Computed values

1. Si-I, substitutional Zn impurity adjacent to a Fe interstitial defect, q = -1, S = 3/2, approximately C_3v symmetry: PBEsol on HSE06 geometries integrated spin density summed over all Fe sites 2.24 electrons, integrated spin density summed over all Si sites 0.66 electrons, integrated spin density summed over all Zn sites 0.10 electrons
2. baddeleyite-type HfO2, substitutional Fe impurity at the Hf site, q = +2, S = 3, approximate C1 symmetry: HSE06 (remark: a lower, rearranged state exists) integrated spin density summed over all Fe sites 3.63 electrons, integrated spin density summed over all Hf sites -0.03 electrons, integrated spin density summed over all O sites 2.40 electrons
3. rutile SnO2 (P42/mnm), substitutional Fe impurity at the Sn site, charge -1, spin 5/2, about D2h symmetry: PBEsol on HSE06 geometries integrated spin density summed over all Fe sites 4.07 electrons, integrated spin density summed over all O sites 0.87 electrons, integrated spin density summed over all Sn sites 0.06 electrons